r²SCAN run on AuCrSe2 (#166) finished: net magnetic moment μ = 0.0 μB/atom
r²SCAN run on Sc2Ir5P2 (#123) finished: reflectance at a wavelength of 450 nm = 53 %, reflectance at a wavelength of 550 nm = 57 %, reflectance at a wavelength of 633 nm = 58 %, reflectance at a wavelength of 650 nm = 58 %
r2SCAN+rVV10 run on Ra3V2Se8 (#166) finished: average Bader charge of Ra = 1.54 e, average Bader charge of V = 1.45 e, average Bader charge of Se = -0.94 e
r²SCAN run on Mg3Rh3Ge (#166) finished: density of electronic states at εF = 0.16 per eV per atom